When SnHfS$_{2}$Se$_{2}$ in No. 156 is calculated with optB88-vdW (remark: doubtful: it includes the strain energy of another functional's geometry), the ΔE$_{f}$ is -1.0 eV per atom.

When CdY$_{2}$SiO$_{6}$ in No. 148 is calculated with DFT-PBEsol, the ΔE$_{f}$ is -2.8 eV per atom.

When CrB-type VB is calculated with DFT (LDA), the ΔE$_{f}$ is -0.9 eV per atom. In experiments on VB (Cmcm), the formation enthalpy is -138.49 kJ/mol (298 K).

We ran r2SCAN+D3(BJ)-ATM on CsGaTe$_{2}$ (cesium gallium telluride) in No. 5 (remark: doubtful: it includes the strain energy of another functional's geometry) and found that its ΔE$_{f}$ is -0.8 eV per atom.

When K$_{2}$CdSiS$_{3}$Te in No. 8 is calculated with hybrid DFT (HSE06), the ΔE$_{f}$ is -0.9 eV per atom.

We ran r2SCAN-L on ordered Hf$_{0.5}$Ti$_{1.5}$Si in No. 164 (remark: doubtful: it includes the strain energy of another functional's geometry) and found that its ΔE$_{f}$ is -0.5 eV per atom.

We ran r2SCAN+D4 on BeCN$_{2}$ in No. 122 and found that its ΔE$_{f}$ is -0.6 eV per atom.

We ran DFT-PBEsol on SrAuF5 in P-1 and found that its ΔE$_{f}$ is -2.3 eV per atom.

We ran DFT (LDA) on the Ti-In compound Ti$_{7}$In in No. 225 (remark: doubtful: it includes the strain energy of another functional's geometry) and found that its ΔE$_{f}$ is 0.0 eV per atom.

We ran DFT (r2SCAN) on AgZn$_{2}$GaTe$_{4}$ (silver zinc gallium telluride) in No. 121 and found that its ΔE$_{f}$ is -0.4 eV per atom.

We ran DFT (r2SCAN) on CaCuZn2 in R3m and found that its ΔE$_{f}$ is -0.2 eV per atom.

When MgLa$_{2}$HfO$_{6}$ (magnesium lanthanum hafnium oxide) in No. 146 is calculated with RPA@r2SCAN (remark: doubtful: it includes the strain energy of another functional's geometry), the ΔE$_{f}$ is -3.6 eV per atom.

When Cs2AlCl5 in I4mm is calculated with r2SCAN+D4, the ΔE$_{f}$ is -2.1 eV per atom.

We ran r2SCAN+SOC on ordered AlAs$_{0.2}$Sb$_{0.8}$ in No. 160 and found that its ΔE$_{f}$ is -0.3 eV per atom.

We ran SCAN+rVV10 on Pt$_{2}$GaSi (platinum gallium silicide) in No. 123 (remark: doubtful: it includes the strain energy of another functional's geometry) and found that its ΔE$_{f}$ is -0.4 eV per atom.

We ran hybrid DFT (HSE06) on the Hf-Nb-Ag compound Hf$_{2}$NbAg in No. 123 and found that its ΔE$_{f}$ is 0.0 eV per atom.

When the Ti-Mo-Ni-Al compound TiMoNiAl in No. 216 is calculated with RPA@r2SCAN, the ΔE$_{f}$ is -0.2 eV per atom.

We ran PET-OMAD-S (machine-learned potential) on Ti$_{2}$MoC$_{2}$Si in No. 186 and found that its ΔE$_{f}$ is -0.7 eV per atom.

We ran DFT (LDA) on Ti$_{3}$As$_{4}$ (titanium arsenide) in No. 220 (remark: doubtful: it includes the strain energy of another functional's geometry) and found that its ΔE$_{f}$ is -0.7 eV per atom.

We ran r2SCAN+rVV10 on ZrSn2Se6 in C2/m (remark: doubtful: it includes the strain energy of another functional's geometry) and found that its ΔE$_{f}$ is -0.8 eV per atom.

When MoP$_{4}$ (molybdenum phosphide) in No. 12 is calculated with PET-OMat-S (machine-learned potential), the ΔE$_{f}$ is -0.3 eV per atom.

We ran r2SCAN+D3(BJ) on HfZrPt2Se4Te4 in Cm and found that its ΔE$_{f}$ is -0.8 eV per atom.

When ordered Sn$_{0.5}$Ge$_{0.5}$Se in No. 8 is calculated with SevenNet-0 (machine-learned potential), the ΔE$_{f}$ is -0.3 eV per atom.

When ZrNbTi2N4 in Pmm2 is calculated with DFT-PBEsol, the ΔE$_{f}$ is -1.7 eV per atom.